Computed values

## Si-for-C substitution in the near-interface region of SiO$_{2}$ on polar-oriented 4H-SiC, 4H-SiC(0001)/SiO$_{2}$, Si face, interface 1, 3.8 Å inside the SiC, site coordination 4 Si
HISS results
remark: one site in one model; the same calculation in HSE06 missed its lab check
effective correlation energy U (negative for negative-U behavior), charge state +1: 0.58 eV

## h-BN-like Al$_{0.67}$Sc$_{0.33}$N with 16.7% Ga substitution on the cation sublattice, layers constrained to be planar, on a wurtzite-phase (0001) template at -3% epitaxial strain, single quasirandom Al$_{24}$Sc$_{16}$Ga$_{8}$N$_{48}$ supercell
LDA results
remark: not checked against measurements
lattice parameter a: 3.152 Å
c lattice parameter: 4.661 Å

## Hf$_{3}$Si$_{2}$ (hafnium silicide) [P4/mbm], at the r2SCAN equilibrium geometry
PBEsol + Boltzmann transport with a constant mean free path results
remark: the same calculation in r2SCAN missed its lab check
n$_{H}$(295 K) from the magnitude of the mean Hall coefficient: 3.88 ×10²² cm⁻³
μ$_{H}$/λ at 295 K (mean free path λ in nm): 1.17 cm²/Vs

## Rh$_{3}$P$_{2}$ (rhodium phosphide) [P$\bar{4}$m2], at the r2SCAN equilibrium geometry
r2SCAN + SOC + Boltzmann transport with a constant mean free path results
remark: the same calculation in r2SCAN missed its lab check; the lattice has imaginary phonons at 295 K in one or more functionals
n$_{H}$(295 K) from the magnitude of the mean Hall coefficient: 8.76 ×10²² cm⁻³
μ$_{H}$/λ at 295 K (mean free path λ in nm): 0.459 cm²/Vs

## Ag in place of one Si atom 3.1 Å below the Ni-terminated δ-Ni2Si(100) surface, axes b < a < c
BEEF-vdW on rescaled rev-vdW-DF2 geometries results
remark: the same calculation in rev-vdW-DF2 missed its lab check on pure metals; the clean slab may be magnetic
formation energy of substitutional Ag on the Si site (referenced to the elemental solids): 2.82 eV

## H-covered Si(111) surface, apart from the reacting sites, reaction CH3* + H* → CH4(g) (recombinative desorption) at two neighbouring top atoms (Si-CH3 and Ge-H), 1.15 nm² supercell
r2SCAN+rVV10 results
remark: this method missed its lab check on barriers; a state with two lone dangling bonds may have a lower, spin-polarized form
reaction barrier: 2.82 eV
barrier for the back reaction of the adsorbed products: 1.07 eV

## cyclo[C(CH$_{3}$)CH$_{2}$CH$_{2}$CH$_{2}$CH]* → cyclo[C(CH$_{3}$)CH$_{2}$CH$_{2}$CHCH]* + H* on Si-terminated PtSi(011) (b < a < c)
harmonic transition-state theory on optB88-vdW//rev-vdW-DF2 results
remark: the same calculation in rev-vdW-DF2 missed its lab check on barriers; the saddle is mainly another motion than the bond's breaking
log₁₀ of the forward rate constant k$_{f}$ (s⁻¹) at 200 °C: 1.9
log₁₀ of the forward rate constant k$_{f}$ (s⁻¹) at 300 °C: 4.0
log₁₀ of the forward rate constant k$_{f}$ (s⁻¹) at 400 °C: 5.5
300 °C reverse rate constant per site at unit coverages, log10(k/s⁻¹): 3.3
log10 of the reactive sticking probability at 300 °C: -0.1

## sublimation Al6(C3H7N)6H6(s) → Al6(C3H7N)6H6(g) (C3H7N has SMILES CC(C)[N-2]), molecular crystal, sp. gr. P$\bar{1}$, Z(primitive) = 4
PBE0-D4//rev-vdW-DF2 results
remark: the same calculation in rev-vdW-DF2 missed its lab check on differences between like compounds
static sublimation energy without vibrational contributions: 126.2 kJ mol⁻¹
heat of sublimation at 298 K (approximated as static energy − 2RT): 121.3 kJ mol⁻¹
D4 dispersion contribution to the static sublimation energy: 147.8 kJ mol⁻¹

## β-Si$_{3}$N$_{4}$(0001) surface with 6.0 NH$_{2}$/nm² and 6.0 NH/nm², reaction N-H* + SiMe3(OMe) → N-SiMe3* + MeOH (first ligand exchange), 1.50 nm² supercell
RPBE//r2SCAN+rVV10 results
remark: not checked against measurements
binding energy before reaction (negative if bound): 0.22 eV
overall reaction energy, from separated reactants to separated products: 0.71 eV
E(adsorbed products) − E(separated reactants), before desorption: 1.04 eV
desorption energy of the gaseous product: -0.33 eV

## gaseous (tert-butylimido)tris(dimethylamido)tantalum (Ta(NtBu)(NMe2)3), C atom (bonded to 3 H and N; one of 6 alike), gas phase, single molecule
RPBE ΔSCF on r2SCAN+rVV10 geometries results
remark: its lab check passed, but lacked some of these elements
C 1s XPS binding energy on the vacuum scale with single-line experimental calibration: 290.71 eV
shift in C 1s core ionisation energy relative to carbon attached to 4 H in CH$_{4}$ gas: -0.13 eV

## H/Si(001)-(2×1), H-covered everywhere but the reaction site, reaction PH3(g) → PH2* + H* (dissociative adsorption) at the two atoms of one dimer (bare Si and bare Si), 2.36 nm² supercell
transition-state theory on HSE06-D3(BJ)//r2SCAN+rVV10 with a ωB97M-V cluster correction results
remark: r2SCAN+rVV10 missed its lab check on barriers
log10 of the surface reaction rate constant in s⁻¹, starting from the adsorbed state, at 800 °C: 8.8
log10 of the surface reaction rate constant in s⁻¹, starting from the adsorbed state, at 1000 °C: 9.4

## elementary step AlH(N(CH$_{3}$)$_{3}$)* → Al(N(CH$_{3}$)$_{3}$)* + H* over Cu(111)
r2SCAN+rVV10//rev-vdW-DF2 results
remark: the same calculation in rev-vdW-DF2 missed its lab check
energy barrier for the surface reaction from the adsorbed initial state: 0.18 eV

## a shorted capacitor of wurtzite AlN (0001) between Pt(001) electrodes, 8 cation planes thick, fcc Pt strained to fit the film, abrupt single-domain model, at the interface that the polarization points toward
r2SCAN+rVV10 results
remark: not checked against measurements
number of contacts per unit area between film Al and electrode Pt atoms: 17.2 per nm²
shortest contact distance between film Al and electrode Pt atoms: 2.48 Å
mean separation of film Al and electrode Pt atoms in contact across the interface: 2.62 Å

## H in an interstitial site of the (114) symmetric tilt grain boundary about [1$\bar{1}$0] in C11b WSi$_{2}$, preferred segregation site, areal solute density 1/0.82 nm⁻²
r²SCAN results
distance from the H solute to the nearest W atom: 1.92 Å
distance from the H solute to the nearest Si atom: 2.29 Å
Bader charge of the H solute: -0.36 e
volume of the Voronoi polyhedron around the H solute: 9.5 Å3

## the Σ43 (335)[1-10] symmetric tilt grain boundary in rock-salt TaC
PBEsol + Landauer transport results
remark: the same calculation in r2SCAN missed its lab check on pure metals' clean boundaries
resistance–area product (RA): 1.12 fΩ m²
mean electron reflectivity: 55.6 %
ballistic Landauer conductance per unit area: 0.4978 ×10¹⁵ S/m²

## Sr_Hf–V_O pair at the 180° (010) DW in polar o-phase HfO$_{2}$ (Pca2_1), Pbca-like wall with tetragonal mode reversed and polar layers in registry, q = 0, defect pair at (0, 0, 0) and (0.25, -0.25, 0.25) in the nonpolar parent cell, 3-fold coordinated O site, one pair per 53 Å² of wall, wall motion with O passing through the cation plane
HSE06 on r2SCAN+rVV10 geometries results
remark: not checked against measurements
energy barrier for the domain wall to step through the defect in the easier direction: 0.913 eV
activation energy for the domain wall to step through the defect (harder direction): 1.082 eV
E$_{a}$ for domain-wall motion past the defect (overall, easy direction): 1.044 eV
maximum cumulative energy rise as the domain wall passes the defect, harder direction: 1.136 eV
pristine-wall migration barrier for the same area of wall: 0.930 eV

## interstitial C at the coincidence interface of tetragonal MoSi2(110) with Ti(0001), solute coverage 1 atom per 0.71 nm², 4:9 coincidence cell, 0.1° rotation, Ti strained 2.8% and 2.5%
RPBE results
remark: the same calculation in r2SCAN missed its lab check; an idealized interface, with no sites tried inside the Ti; the conductor would break within itself first
effect of solute on work of separation, per solute atom, Rice-Wang (positive = cohesion-enhancing, negative = embrittling), Ti-side fracture surface carrying the solute: 0.01 eV

## adsorbate-free GaN(10$\bar{1}$0), etch step (*Cl)2(*N)GaCl → the surface without it + GaCl3(g) (GaCl3 leaving; once the site has reacted with 3 Cl2), cell area 0.99 nm²
rev-vdW-DF2//r2SCAN+rVV10 results
remark: not checked against measurements; it's only for a move to another site; the saddle may be that of another motion
activation barrier: 0.78 eV
activation energy E$_{a}$ of the reverse reaction from an intermediate: 1.69 eV
ΔE$_{overall}$ (maximum of later-state minus earlier-state energy, incl. desorption): 2.72 eV

## germanium-doped GaAs (F-43m) with a dopant concentration of 3.4×10²⁰ atoms/cm³ (1.56% of the gallium replaced), neutral dopants in a periodic supercell, undoped r2SCAN lattice parameters, without SOC
r²SCAN results
remark: not checked against measurements; the sampled k-points may miss some valleys
electron Fermi energy (E$_{F}$ − E$_{c}$) with the donors replaced by host atoms and their electrons compensated by jellium: 0.623 eV

## TiC (titanium carbide) [Fm$\bar{3}$m], magnesium in an interstitial position ($\mathrm{Mg_{i}}$)
r²SCAN results
remark: not checked against measurements; it pushes an atom of C off its site
heat of solution of Mg from bulk magnesium: 7.65 eV

## amorphous 3:2:1 indium-gallium-zinc oxide, O atom (bonded to 3 In and 1 Zn; 3.95 Å from the defect) at an O vacancy holding one H (charge +1; as H on metal; the missing O was bonded to 3 In and 1 Ga; nearest metals Ga at 2.1 Å, In at 2.2 Å, In at 2.3 Å, In at 2.6 Å and Zn at 3.6 Å)
r²SCAN results
remark: not checked against measurements; a learned potential made the glass; without the cell's charged background, about 0.2 eV higher per unit of positive charge; with the core hole its sign may differ
initial-state contribution to the O 1s binding energy shift from the average over O atoms in the defect-free film: 0.53 eV
initial-state contribution to the O 1s binding energy shift, referenced to the same atom with no defect present: 0.07 eV

## gas-phase dissociation InMe(SMe) → InMe + SMe
B2GP-PLYP-D3(BJ)//ωB97X-D3(BJ) results
remark: not checked against measurements
bond strength (BDE, 0 K): 1.55 eV

## gaseous ZnMe2(NHMe2), name: (dimethylamine)dimethylzinc
binary-encounter-Bethe (BEB) theory on Hartree-Fock orbitals with an ωB97M-V threshold results
remark: not checked against measurements
total electron ionization cross section at 70 eV: 16.9 Å²
total electron ionization cross section at 100 eV: 16.7 Å²
total electron ionization cross section at 200 eV: 13.6 Å²
total electron ionization cross section at 500 eV: 8.27 Å²
total electron ionization cross section at 1000 eV: 5.14 Å²

## aqueous half-reaction [SnF3(OH)(H2O)2] + 2 e⁻ ⇌ [SnF3(OH)]²⁻ + 2 H2O
r2SCAN-D4/SMD//B3LYP-D4 with 12 explicit outer waters results
remark: the method's mean absolute error on like measurements is 0.30 V
E°_red (vs. SHE): -0.24 V

## a free-standing (101) film of 8 cation layers cut from non-polar orthorhombic (Pbcn) HfO2, indexed on a 4.9 × 5.7 × 5.2 Å cell, with 3 H2O taken up on each face per 41 Å² cell
PBEsol on r2SCAN+rVV10 geometries results
remark: not checked against measurements; sensitive to the arrangement of H
unsigned vacuum potential jump ΔV$_{vac}$ between opposite faces: 0.00 eV

## amorphous TiO$_{2}$ surface with an OH density of 4.1 nm⁻², bis(ethylcyclopentadienyl)ruthenium adsorbed on a full inhibitor layer of 3-hexyne (bound by hexyne + H* → C6H11*; 2.7 per nm²), surface cell area 1.46 nm²
optB88-vdW//r2SCAN+rVV10 results
remark: not checked against measurements; one patch of a glass that a learned potential made
molecular ΔE$_{ads}$ (negative for binding): -0.91 eV

## clean (100) surface of TiN, reaction Mo(cht)(CO)3 → Mo(cht)(CO)2* + CO* (Mo(cht)(CO)3 = tricarbonyl(cycloheptatriene)molybdenum) at a full inhibitor layer of acetic acid (bound by AcOH → C2H3O2* + ½ H2; 5.6 per nm²), less one molecule per cell,, A = 1.78 nm², P = 10 Pa
transition-state theory on r2SCAN+rVV10 results
remark: not checked against measurements; a higher saddle may lie on the way; from a constrained structure, not a true saddle; with estimated vibrations
Arrhenius activation energy E$_{a}$ with the adsorbed state as initial state, T = 250 °C: 1.00 eV
log10(A / s⁻¹) for the reaction from the adsorbed state at 250 °C: 13.1
log10 of the rate constant from the adsorbed state in s⁻¹ at 250 °C: 3.5
common logarithm of the rate coefficient for the reverse process (per second) at 250 °C: 11.3
log10 of the forward rate per site in s⁻¹ at 250 °C, ignoring the reverse reaction: -1.2

## Pd2Al [Pnma]
optB88-vdW//rev-vdW-DF2 results
remark: counts from a falsely ferromagnetic state of an element
heat of formation: -0.82 eV atom⁻¹

## MgO (magnesium oxide), oxygen vacancy ($\mathrm{V_{O}}$), charge +1, spin 1/2, about Oh symmetry, nucleus: O with 6 Mg at 2.09 to 2.11 Å, 4.65 Å from the atom with the most spin, mean of 12 alike
r2SCAN on HSE06 geometries results
remark: in a test radical the isotropic part was over 25% off the all-electron value
¹⁷O Fermi contact term: -1.21 MHz
uniaxial hyperfine constant b of the oxygen-17 nucleus (A∥ = a + 2b): -0.15 MHz

## gaseous HfCl4(NCMe), name: (acetonitrile)tetrachlorohafnium
ωB97X-D3(BJ) results
max. bond angle Cl-Hf-N: 180 °

## gaseous WF5(NHtBu)⁻, doublet, anion of: (tert-butylamido)pentafluorotungsten
ωB97X-D3(BJ) results
max. bond angle F-W-N: 176 °

## the reaction CCN* → CN* + C* on Si-terminated MnP-type RhSi(011) (axes b < a < c)
rev-vdW-DF2 results
remark: this method missed its lab check
energy barrier for the surface reaction from the adsorbed initial state: 1.91 eV